## LiLaPbP2 (space group Pmmm)
WC results
electronic density of states near the Fermi level (within about 0.2 eV): 0.298 states/eV per atom

## HfZr (space group Cmmm)
r2SCAN+rVV10 results
electronic density of states near the Fermi level (within about 0.2 eV): 1.503 states/eV per atom
Fermi velocity averaged over the Fermi surface: 3.668 10⁵ m/s